Relaxed structures from a DFT study of a Si vacancy near the interface of SiO2 on Si(111)

They can include metastable forms and reference structures, such as a clean host or a free molecule. Learned potentials proposed many of the starting structures, and made any amorphous part.

A periodic cell (H6O85Si181, charge +1, net moment 1 μB), relaxed in r2SCAN:
272
Lattice="11.5491 0 0 0 13.3358 0 -0.2515 0.7446 30.4363" pbc="T T T"
Si 7.565 0.187 0.631
Si 9.519 3.614 0.575
Si 11.412 0.278 0.684
Si 1.935 3.446 0.724
Si 0.01 6.883 0.703
Si 3.729 6.918 0.696
Si 9.569 10.245 0.659
Si 1.825 10.265 0.716
Si 5.58 10.315 0.699
Si 3.752 0.384 0.762
Si 5.646 3.585 0.804
Si 7.6 6.832 0.803
Si 7.568 9.148 1.333
Si 7.616 2.448 1.386
Si 11.438 2.5 1.439
Si 1.82 12.513 1.422
Si 1.873 5.711 1.471
Si 5.636 5.809 1.547
Si 9.587 5.801 1.477
Si 3.719 9.131 1.516
Si 11.467 9.118 1.482
Si 5.636 12.51 1.504
Si 9.507 12.464 1.451
Si 3.792 2.491 1.744
Si 7.579 9.153 3.747
Si 7.606 2.466 3.78
Si 11.436 2.493 3.819
Si 1.835 5.772 3.843
Si 9.548 5.804 3.835
Si 11.439 9.132 3.839
Si 1.81 12.496 3.802
Si 9.507 12.481 3.814
Si 5.649 5.818 3.888
Si 3.727 9.135 3.871
Si 5.649 12.494 3.858
Si 3.754 2.486 4.037
Si 9.515 1.368 4.61
Si 7.601 4.695 4.591
Si 11.448 4.697 4.65
Si 1.799 8.003 4.638
Si 5.673 8.049 4.63
Si 9.492 8.039 4.601
Si 3.718 11.375 4.627
Si 7.582 11.364 4.599
Si 11.434 11.372 4.597
Si 1.786 1.361 4.658
Si 5.703 1.363 4.675
Si 3.742 4.72 4.72
Si 1.787 1.364 7.017
Si 5.682 1.367 7.022
Si 9.506 1.378 6.981
Si 7.593 4.71 6.958
Si 11.433 4.708 7.006
Si 1.786 8.014 7.008
Si 5.665 8.046 6.995
Si 9.49 8.043 6.98
Si 3.722 11.376 6.99
Si 7.586 11.376 6.972
Si 11.425 11.379 6.961
Si 3.734 4.718 7.054
Si 3.731 0.264 7.787
Si 7.596 0.259 7.799
Si 11.409 0.252 7.793
Si 1.798 3.594 7.795
Si 5.679 3.6 7.772
Si 9.5 3.603 7.772
Si 3.732 6.942 7.803
Si 7.577 6.922 7.794
Si 11.391 6.921 7.818
Si 1.786 10.253 7.75
Si 5.658 10.272 7.764
Si 9.506 10.268 7.77
Si 1.795 3.604 10.144
Si 5.681 3.607 10.12
Si 9.492 3.614 10.133
Si 1.778 10.253 10.104
Si 5.661 10.273 10.12
Si 9.507 10.283 10.14
Si 3.729 0.27 10.155
Si 7.584 0.278 10.165
Si 11.404 0.26 10.156
Si 3.724 6.937 10.158
Si 7.566 6.926 10.173
Si 11.366 6.915 10.206
Si 3.747 2.523 10.893
Si 11.405 2.497 10.91
Si 1.783 5.829 10.926
Si 3.716 9.175 10.878
Si 7.588 9.171 10.921
Si 1.788 12.468 10.894
Si 5.661 12.485 10.927
Si 7.592 2.514 10.955
Si 5.641 5.804 10.954
Si 11.409 9.152 10.953
Si 9.479 12.495 10.98
Si 9.43 5.785 11.055
Si 3.767 2.554 13.239
Si 3.708 9.185 13.216
Si 1.784 12.459 13.241
Si 7.587 2.536 13.329
Si 11.417 2.503 13.258
Si 1.751 5.843 13.279
Si 5.605 5.785 13.326
Si 7.599 9.185 13.285
Si 11.407 9.152 13.325
Si 5.662 12.468 13.286
Si 9.457 12.518 13.356
Si 9.351 5.738 13.484
Si 1.841 1.386 13.854
Si 5.639 8.062 13.91
Si 5.672 1.375 13.985
Si 3.722 11.38 14.046
Si 9.515 1.426 14.146
Si 11.396 4.709 14.083
Si 9.47 8.011 14.113
Si 1.824 8.062 14.062
Si 11.383 11.394 14.09
Si 3.644 4.76 14.16
Si 7.554 11.372 14.201
Si 7.346 4.639 14.464
Si 1.947 1.384 16.134
Si 5.637 8.111 16.213
Si 5.789 1.51 16.301
Si 0.074 4.763 16.415
Si 1.905 8.118 16.417
Si 3.764 11.432 16.397
Si 11.388 11.414 16.447
Si 9.606 1.45 16.534
Si 9.58 8.001 16.474
Si 3.823 4.805 16.576
Si 7.564 11.383 16.627
Si 6.016 3.869 16.716
Si 3.865 13.701 17.047
Si 1.799 10.358 17.142
Si 0.09 13.679 17.097
Si 1.912 3.468 17.199
Si 0.023 6.979 17.214
Si 7.501 7.129 17.151
Si 7.621 13.705 17.22
Si 3.861 7.096 17.323
Si 5.585 10.221 17.298
Si 9.511 10.213 17.331
Si 9.834 3.662 17.393
O 6.549 4.15 18.267
H 3.816 13.738 18.526
O 0.538 0.499 18.679
O 7.076 6.65 18.651
O 7.424 0.578 18.843
O 1.62 3.003 18.77
O 1.674 10.368 18.772
O 4.184 7.455 18.924
O 5.296 9.863 18.896
O 10.002 3.828 19.022
O 9.589 9.904 18.956
Si 6.743 5.25 19.46
Si 0.292 6.862 19.535
Si 1.23 1.652 19.591
H 1.393 5.909 19.805
Si 4.59 8.742 19.869
O 8.067 11.689 20.016
O 10.426 6.258 20.119
O 0.68 8.325 20.158
Si 1.676 9.615 20.196
Si 8.063 13.292 20.184
O 2.546 1.046 20.297
Si 9.674 4.822 20.282
O 8.067 4.948 20.31
O 9.55 0.533 20.394
Si 8.957 10.389 20.371
O 5.473 5.289 20.481
O 3.208 9.236 20.537
O 0.159 1.964 20.753
O 5.596 8.464 21.12
O 8.033 9.264 21.058
O 1.188 10.684 21.287
O 10.117 10.75 21.405
Si 10.678 0.937 21.474
O 4.793 1.318 21.538
O 7.213 13.685 21.461
Si 3.198 1.405 21.725
O 10.107 4.208 21.682
O -0.105 12.934 21.934
Si -0.076 11.324 22.045
Si 5.284 5.451 22.113
Si 6.758 9.146 22.054
O 2.767 2.908 22.157
Si 6.033 0.801 22.425
O 1.446 6.658 22.507
O 6.694 6.085 22.57
O 4 6.352 22.59
O 6.323 10.601 22.608
O 10.099 1.794 22.724
O 5.232 4.038 22.895
H 0.652 7.03 22.897
O 2.672 13.725 22.875
Si 10.501 3.354 22.984
O 0.507 3.502 23.277
O 5.538 12.923 23.334
O 6.614 1.928 23.405
O 7.138 8.367 23.437
Si 2.65 6.277 23.534
Si 2.07 3.365 23.555
O -0.009 10.872 23.576
Si 6.039 11.516 23.91
Si 7.047 6.836 23.953
Si 6.013 3.254 24.076
O 2.623 4.764 24.084
O 9.786 3.961 24.279
Si 2.289 0.662 24.438
O 8.444 6.281 24.587
O 2.368 2.253 24.685
O 7.251 4.028 24.729
O 0.764 13.568 24.692
O 4.829 10.976 24.825
O 2.415 7.148 24.9
O 2.304 10.858 24.936
O 7.34 11.714 24.863
H 9.875 13.036 24.874
O 5.811 6.542 24.984
Si 0.723 10.566 24.975
Si 8.648 4.735 25.091
O 4.986 2.925 25.277
O 0.594 8.992 25.254
O 3.332 13.205 25.381
Si 3.556 11.613 25.598
Si 11.114 13.031 25.646
Si 1.513 7.906 26.023
O 0.033 11.525 26.08
Si 7.557 11.956 26.455
Si 5.753 6.24 26.589
O 8.996 4.653 26.663
O 7.558 13.526 26.826
Si 5.074 3.248 26.864
O 0.395 7.107 26.92
O 8.962 11.275 26.888
O 10.934 13.965 26.94
O 5.825 4.682 27.003
O 7.053 7.027 27.099
O 2.52 8.571 27.108
O 4.384 6.774 27.227
O 3.762 11.389 27.187
O 6.377 11.257 27.283
O 5.893 2.081 27.608
O 3.627 3.313 27.559
O 10.896 3.156 27.786
O 10.662 9.349 27.767
Si 7.273 1.327 27.939
O 1.545 1.785 27.899
O 8.451 2.402 27.875
Si 9.382 3.706 27.92
Si -0.054 1.667 28.029
O 9.494 7.028 28.023
Si 10.939 7.757 28.029
Si 3.783 8.057 27.984
O 4.929 9.19 28.023
Si 5.031 10.8 28.01
Si 9.339 10.245 28.075
Si 7.994 7.599 28.249
O 8.095 9.211 28.232
Si 2.68 2.637 28.671
O 9.211 4.447 29.353
O 7.217 14.043 29.43
O 11.07 1.09 29.477
O 0.011 7.577 29.506
O 3.36 7.667 29.486
O 9.489 11.076 29.45
O 5.052 11.32 29.528
O 3.5 1.576 29.599
O 1.979 3.814 29.564
O 7.302 7.183 29.636
H 1.587 10.959 29.66
H 5.229 4.335 29.758

A periodic cell (H6O85Si181, charge +1, net moment 1 μB), relaxed in r2SCAN:
272
Lattice="11.5491 0 0 0 13.3358 0 -0.2515 0.7446 30.4363" pbc="T T T"
Si 7.597 0.195 0.639
Si 9.537 3.624 0.568
Si 11.429 0.283 0.685
Si 1.952 3.451 0.727
Si 0.025 6.896 0.719
Si 3.749 6.929 0.72
Si 1.847 10.274 0.711
Si 5.597 10.331 0.69
Si 9.582 10.256 0.659
Si 3.772 0.389 0.767
Si 5.668 3.596 0.805
Si 7.61 6.847 0.822
Si 7.584 9.162 1.333
Si 7.638 2.458 1.386
Si 11.455 2.507 1.435
Si 1.841 12.521 1.422
Si 1.892 5.717 1.474
Si 9.602 5.809 1.477
Si 3.744 9.148 1.514
Si 11.486 9.133 1.477
Si 5.661 12.522 1.501
Si 9.532 12.469 1.462
Si 5.654 5.814 1.565
Si 3.814 2.499 1.742
Si 7.612 9.16 3.742
Si 7.64 2.473 3.779
Si 11.469 2.497 3.814
Si 1.871 5.778 3.841
Si 9.581 5.809 3.833
Si 11.473 9.143 3.832
Si 1.843 12.502 3.8
Si 9.541 12.482 3.819
Si 5.682 5.823 3.9
Si 3.768 9.153 3.862
Si 5.683 12.502 3.856
Si 3.788 2.491 4.034
Si 9.55 1.371 4.603
Si 7.637 4.699 4.592
Si 11.486 4.7 4.641
Si 1.844 8.017 4.612
Si 9.529 8.046 4.59
Si 5.708 8.06 4.624
Si 3.753 11.387 4.627
Si 7.614 11.367 4.595
Si 11.471 11.377 4.598
Si 1.822 1.367 4.655
Si 5.738 1.371 4.672
Si 3.776 4.724 4.721
Si 1.833 1.367 7.015
Si 5.726 1.371 7.019
Si 9.552 1.374 6.968
Si 7.64 4.712 6.957
Si 11.487 4.71 6.992
Si 1.851 8.033 6.972
Si 9.543 8.047 6.967
Si 5.712 8.058 6.984
Si 3.765 11.386 6.991
Si 7.626 11.371 6.962
Si 11.469 11.379 6.959
Si 3.782 4.722 7.051
Si 9.555 3.599 7.748
Si 1.833 10.259 7.748
Si 3.777 0.272 7.792
Si 7.641 0.251 7.777
Si 11.455 0.252 7.786
Si 1.849 3.597 7.791
Si 5.726 3.604 7.77
Si 7.624 6.931 7.772
Si 11.471 6.937 7.767
Si 3.783 6.95 7.785
Si 5.698 10.279 7.766
Si 9.548 10.269 7.761
Si 7.636 0.259 10.136
Si 11.456 0.254 10.148
Si 1.86 3.606 10.14
Si 5.738 3.61 10.119
Si 9.564 3.608 10.099
Si -0.063 6.941 10.134
Si 3.788 6.947 10.138
Si 7.628 6.938 10.145
Si 1.827 10.257 10.104
Si 5.704 10.279 10.124
Si 9.551 10.276 10.129
Si 3.782 0.278 10.164
Si -0.079 2.491 10.893
Si 3.807 2.531 10.907
Si 7.659 2.491 10.898
Si 1.868 5.829 10.925
Si 5.701 5.815 10.933
Si 9.559 5.822 10.902
Si 3.761 9.177 10.884
Si 7.63 9.172 10.916
Si 11.456 9.155 10.944
Si 1.841 12.47 10.896
Si 5.712 12.489 10.937
Si 9.53 12.485 10.966
Si -0.057 2.49 13.24
Si 3.753 9.183 13.225
Si 1.839 12.458 13.245
Si 7.681 2.498 13.259
Si 3.836 2.567 13.259
Si 1.892 5.834 13.291
Si 5.699 5.813 13.311
Si 9.572 5.824 13.264
Si -0.105 9.145 13.32
Si 7.635 9.171 13.277
Si 5.717 12.48 13.303
Si 9.509 12.485 13.342
Si 1.911 1.383 13.863
Si 5.744 1.403 13.99
Si -0.042 4.708 14.022
Si 7.657 4.713 13.995
Si 5.678 8.07 13.952
Si 9.59 1.393 14.106
Si 9.507 8.011 14.117
Si 1.858 8.061 14.058
Si -0.112 11.38 14.085
Si 3.772 11.382 14.057
Si 3.782 4.756 14.226
Si 7.598 11.35 14.202
Si 1.978 1.369 16.147
Si 5.892 1.428 16.308
Si 5.616 8.088 16.259
Si 0.085 4.781 16.366
Si 1.806 8.144 16.407
Si 3.761 11.428 16.411
Si 11.327 11.352 16.442
Si 9.597 1.353 16.493
Si 9.376 7.807 16.483
Si 7.563 11.27 16.627
Si 3.785 4.892 16.683
O 6.335 2.91 16.932
Si 1.764 10.372 17.146
Si 0.117 13.623 17.085
Si 3.905 13.7 17.058
Si 1.904 3.459 17.211
Si 7.257 6.677 17.166
Si -0.078 6.973 17.197
Si 7.646 13.549 17.206
Si 3.753 7.173 17.325
Si 9.456 10.042 17.326
Si 5.546 10.179 17.314
Si 9.982 3.503 17.354
Si 6.025 4.453 17.38
H 3.853 13.747 18.538
O 0.54 0.457 18.672
O 7.432 0.523 18.812
O 1.533 2.995 18.765
O 6.929 6.789 18.82
O 1.642 10.347 18.775
O 9.849 3.838 18.93
O 4.088 7.489 18.931
O 5.237 9.879 18.924
O 9.552 9.836 18.968
Si 6.537 5.335 19.526
Si 0.178 6.838 19.522
Si 1.199 1.627 19.588
H 1.237 5.857 19.852
Si 4.532 8.753 19.89
O 8.025 11.645 20.016
O 10.279 6.245 20.065
O 0.608 8.298 20.131
Si 9.521 4.815 20.228
Si 1.617 9.583 20.195
Si 8.037 13.247 20.172
O 2.533 1.066 20.289
O 7.912 4.875 20.258
Si 8.914 10.342 20.372
O 9.527 13.813 20.384
O 5.316 5.33 20.609
O 3.144 9.226 20.568
O 0.113 1.926 20.736
O 7.986 9.236 21.08
O 5.529 8.482 21.153
O 1.122 10.65 21.285
O 10.062 10.728 21.415
O 7.177 13.687 21.427
Si 10.638 0.903 21.472
O 4.774 1.36 21.533
O 9.996 4.157 21.595
Si 3.179 1.44 21.718
O -0.142 12.909 21.949
O 2.738 2.943 22.137
Si 6.706 9.157 22.07
Si -0.129 11.297 22.054
Si 5.207 5.488 22.232
Si 6.023 0.837 22.406
O 6.655 6.087 22.617
O 1.401 6.792 22.568
O 6.294 10.626 22.61
O 10.043 1.779 22.701
O 3.955 6.42 22.709
Si 10.43 3.35 22.919
O 2.651 13.76 22.867
O 5.147 4.08 23.019
H 0.625 7.2 22.958
O 0.442 3.507 23.172
O 5.536 12.972 23.338
O 6.621 1.984 23.354
Si 1.995 3.394 23.515
O 7.089 8.389 23.461
Si 2.579 6.332 23.591
O -0.046 10.852 23.587
Si 6.019 11.553 23.905
Si 7.021 6.86 23.983
Si 6.001 3.254 24.115
O 2.494 4.8 24.07
O 9.741 3.985 24.215
Si 2.25 0.696 24.426
O 8.424 6.303 24.602
O 2.299 2.293 24.657
O 0.73 13.583 24.674
O 7.233 4.037 24.772
O 4.802 11.029 24.819
O 2.279 10.886 24.941
O 7.325 11.738 24.856
H 9.843 13.054 24.88
O 5.791 6.563 25.017
O 2.391 7.157 24.983
Si 0.7 10.581 24.986
Si 8.639 4.751 25.085
O 5.014 2.842 25.325
O 0.578 9.012 25.292
O 3.291 13.246 25.379
Si 3.528 11.655 25.597
Si 11.088 13.05 25.642
Si 1.483 7.93 26.08
O 0.008 11.547 26.082
Si 7.541 11.976 26.449
O 9.037 4.666 26.645
Si 5.732 6.247 26.615
O 7.541 13.547 26.822
Si 5.076 3.233 26.898
O 0.361 7.117 26.949
O 8.941 11.289 26.888
O 10.921 13.985 26.937
O 5.795 4.684 27.01
O 7.04 7.017 27.127
O 2.485 8.592 27.168
O 3.745 11.427 27.186
O 4.367 6.791 27.252
O 6.359 11.275 27.269
O 3.618 3.302 27.562
O 5.901 2.101 27.688
O 8.465 2.419 27.845
O 10.915 3.167 27.796
O 10.636 9.361 27.779
O 1.546 1.77 27.91
Si 9.399 3.719 27.91
Si 7.292 1.341 27.952
Si -0.055 1.67 28.034
Si 3.772 8.078 28.008
O 4.909 9.218 28.021
Si 5.014 10.828 28.003
O 9.473 7.04 28.067
Si 10.914 7.773 28.058
Si 9.314 10.26 28.077
O 8.07 9.226 28.233
Si 7.972 7.613 28.271
Si 2.678 2.627 28.679
O 9.218 4.452 29.346
O 9.474 11.094 29.449
O 7.283 14.044 29.438
O 11.065 1.09 29.479
O 0.013 7.6 29.523
O 3.379 7.68 29.513
O 5.056 11.348 29.522
O 3.508 1.573 29.602
O 1.983 3.81 29.568
O 7.278 7.204 29.656
H 1.613 10.971 29.655
H 5.252 4.355 29.759

A periodic cell (H6O85Si181, charge +1, net moment 1 μB), relaxed in r2SCAN:
272
Lattice="11.5491 0 0 0 13.3358 0 -0.2515 0.7446 30.4363" pbc="T T T"
Si 7.605 0.194 0.64
Si 9.531 3.623 0.557
Si 11.428 0.281 0.685
Si 1.946 3.45 0.723
Si 0.02 6.897 0.719
Si 3.74 6.932 0.723
Si 1.842 10.274 0.709
Si 5.594 10.328 0.684
Si 9.577 10.256 0.66
Si 3.77 0.388 0.768
Si 5.662 3.597 0.802
Si 7.605 6.85 0.829
Si 7.579 9.164 1.335
Si 7.634 2.459 1.379
Si 11.449 2.507 1.428
Si 1.839 12.519 1.423
Si 1.885 5.715 1.472
Si 9.598 5.808 1.472
Si 3.738 9.15 1.514
Si 11.482 9.134 1.476
Si 5.662 12.521 1.492
Si 9.534 12.467 1.468
Si 5.647 5.815 1.563
Si 3.809 2.499 1.738
Si 7.605 9.16 3.741
Si 7.634 2.473 3.773
Si 11.462 2.497 3.808
Si 1.862 5.777 3.838
Si 9.575 5.808 3.828
Si 11.466 9.143 3.829
Si 1.836 12.501 3.8
Si 5.679 12.501 3.847
Si 9.537 12.481 3.822
Si 5.673 5.824 3.897
Si 3.76 9.153 3.86
Si 3.781 2.491 4.03
Si 1.814 1.367 4.649
Si 9.544 1.371 4.598
Si 7.629 4.7 4.586
Si 11.478 4.7 4.636
Si 1.835 8.016 4.607
Si 9.522 8.045 4.586
Si 5.7 8.06 4.622
Si 3.748 11.386 4.623
Si 7.608 11.366 4.593
Si 11.466 11.375 4.6
Si 5.731 1.369 4.663
Si 3.767 4.723 4.717
Si 7.631 4.712 6.95
Si 1.823 1.367 7.009
Si 5.718 1.369 7.01
Si 9.543 1.375 6.963
Si 3.771 4.721 7.047
Si 11.477 4.71 6.985
Si 1.839 8.031 6.966
Si 9.532 8.047 6.961
Si 5.701 8.058 6.982
Si 3.758 11.385 6.985
Si 7.618 11.37 6.959
Si 11.462 11.378 6.96
Si 9.545 3.6 7.74
Si 1.826 10.256 7.744
Si 7.633 0.25 7.769
Si 3.768 0.271 7.782
Si 11.446 0.253 7.782
Si 1.837 3.596 7.785
Si 5.716 3.602 7.759
Si 7.615 6.931 7.767
Si 11.458 6.936 7.761
Si 3.77 6.951 7.777
Si 5.69 10.279 7.764
Si 9.54 10.268 7.76
Si 7.627 0.257 10.125
Si 11.446 0.254 10.144
Si 1.845 3.606 10.133
Si 5.727 3.606 10.105
Si 9.552 3.609 10.09
Si -0.084 6.939 10.128
Si 3.771 6.946 10.127
Si 7.614 6.938 10.138
Si 1.82 10.252 10.099
Si 5.694 10.281 10.123
Si 9.543 10.276 10.13
Si 3.77 0.275 10.15
Si 3.794 2.527 10.888
Si 7.65 2.488 10.883
Si 11.455 2.491 10.889
Si 1.848 5.83 10.914
Si 5.684 5.813 10.912
Si 9.54 5.818 10.904
Si 3.755 9.174 10.881
Si 7.619 9.172 10.914
Si 11.448 9.151 10.941
Si 1.831 12.466 10.886
Si 5.701 12.496 10.931
Si 9.52 12.489 10.964
Si -0.075 2.492 13.237
Si 7.668 2.498 13.238
Si 3.82 2.562 13.236
Si 3.749 9.18 13.222
Si 1.828 12.452 13.235
Si 1.859 5.838 13.277
Si 5.673 5.806 13.278
Si 9.536 5.813 13.267
Si 11.437 9.142 13.317
Si 7.623 9.172 13.276
Si 5.706 12.494 13.298
Si 9.498 12.494 13.342
Si 1.895 1.379 13.844
Si 5.672 8.055 13.945
Si 5.735 1.421 13.988
Si -0.069 4.708 14.026
Si 7.61 4.702 14.01
Si 3.768 11.383 14.045
Si 9.573 1.404 14.116
Si 9.497 8.005 14.107
Si 1.854 8.06 14.058
Si 11.425 11.379 14.077
Si 3.749 4.753 14.185
Si 7.583 11.36 14.192
Si 1.959 1.347 16.127
Si 5.848 1.63 16.303
Si 5.642 8.024 16.256
Si 0.059 4.788 16.372
Si 1.845 8.124 16.412
Si 11.329 11.332 16.434
Si 3.788 11.431 16.397
Si 9.597 1.384 16.516
Si 9.366 7.795 16.468
Si 3.793 4.812 16.63
Si 7.54 11.343 16.613
Si 6.039 4.003 17.043
Si 3.927 13.733 17.029
Si 7.261 6.507 17.082
Si 1.791 10.373 17.13
Si 0.109 13.605 17.086
Si 1.878 3.434 17.184
Si -0.069 6.991 17.187
Si 7.588 13.672 17.205
Si 3.794 7.109 17.334
Si 9.427 10.06 17.306
Si 5.574 10.152 17.296
Si 9.927 3.557 17.372
H 3.865 13.78 18.509
O 1.532 2.98 18.747
O 6.341 3.911 18.669
O 6.951 6.448 18.719
O 0.559 13.77 18.665
O 7.379 0.535 18.824
O 1.67 10.383 18.759
O 9.797 3.909 18.948
O 4.128 7.457 18.936
O 9.524 9.836 18.945
O 5.264 9.852 18.905
Si 0.197 6.884 19.512
Si 1.207 1.614 19.578
Si 6.634 5.159 19.682
H 1.257 5.903 19.842
Si 4.548 8.74 19.88
O 8.015 11.647 20.009
O 10.298 6.313 20.068
O 0.625 8.345 20.119
Si 1.638 9.623 20.18
Si 8.021 13.25 20.162
O 2.543 1.067 20.287
Si 9.594 4.865 20.287
O 9.52 13.81 20.336
Si 8.911 10.346 20.358
O 7.999 4.922 20.512
O 3.161 9.235 20.544
O 0.112 1.913 20.718
O 5.349 5.285 20.66
O 5.543 8.477 21.146
O 7.995 9.237 21.08
O 1.145 10.699 21.264
Si 10.611 0.912 21.442
O 10.082 10.724 21.379
O 7.19 13.682 21.441
O 4.782 1.365 21.542
O 10.243 4.213 21.582
Si 3.185 1.439 21.719
Si -0.125 11.312 22.036
O 11.366 12.924 21.962
O 2.731 2.939 22.143
Si 6.711 9.163 22.068
Si 5.189 5.475 22.273
Si 6.032 0.842 22.412
O 9.972 1.812 22.634
O 1.361 6.775 22.572
O 6.304 10.639 22.591
O 6.622 6.101 22.66
O 3.919 6.401 22.704
Si 10.462 3.344 22.92
O 2.661 13.749 22.863
H 0.6 7.212 22.96
O 5.125 4.08 23.083
O 0.449 3.326 23.314
O 5.543 12.978 23.348
O 6.635 1.994 23.351
O 7.08 8.407 23.469
Si 2.022 3.353 23.552
Si 2.545 6.319 23.59
O -0.036 10.844 23.563
Si 6.028 11.553 23.898
Si 7.002 6.884 24.011
Si 6.015 3.245 24.143
O 2.452 4.791 24.077
O 9.725 4.039 24.156
Si 2.296 0.681 24.432
O 8.408 6.331 24.623
O 2.422 2.27 24.68
O 0.764 13.609 24.689
O 7.24 4.048 24.784
O 4.816 10.998 24.802
O 2.287 10.862 24.919
O 7.331 11.736 24.852
H 9.874 13.073 24.854
O 5.771 6.589 25.043
O 2.373 7.15 24.978
Si 0.704 10.575 24.967
Si 8.643 4.773 25.076
O 0.569 9.01 25.287
O 5.062 2.797 25.363
O 3.322 13.207 25.375
Si 3.541 11.616 25.584
Si 11.111 13.06 25.632
Si 1.474 7.929 26.078
O 0.02 11.551 26.058
Si 7.539 11.976 26.446
O 9.072 4.67 26.627
Si 5.722 6.243 26.636
O 7.524 13.548 26.819
Si 5.089 3.222 26.926
O 8.942 11.298 26.888
O 10.922 13.977 26.936
O 5.799 4.678 27.018
O 0.354 7.12 26.95
O 7.034 7.01 27.142
O 2.487 8.588 27.158
O 3.746 11.385 27.173
O 4.354 6.768 27.28
O 6.358 11.265 27.26
O 3.62 3.298 27.566
O 5.901 2.103 27.748
O 8.465 2.424 27.81
O 10.92 3.16 27.799
O 10.633 9.366 27.778
O 1.547 1.763 27.907
Si 9.406 3.719 27.897
Si 7.301 1.34 27.957
Si -0.053 1.662 28.034
Si 3.764 8.071 28.012
O 4.918 9.196 28.019
Si 5.02 10.807 27.997
O 9.469 7.045 28.074
Si 10.91 7.778 28.06
Si 9.311 10.265 28.076
O 8.066 9.23 28.228
Si 7.968 7.618 28.276
Si 2.675 2.623 28.678
O 9.211 4.447 29.334
O 9.468 11.096 29.45
O 7.329 14.037 29.439
O 11.065 1.08 29.478
O 0.011 7.606 29.523
O 3.357 7.694 29.518
O 5.056 11.333 29.514
O 3.502 1.568 29.603
O 1.977 3.806 29.564
O 7.274 7.214 29.662
H 1.609 10.972 29.653
H 5.243 4.361 29.757
